We ran DFT-PBEsol on Pd3Cr [#221] (on the lattice of CrRh3) and found that its softest optical mode frequency at q = 0 (negative if unstable) is 174.4 cm-1.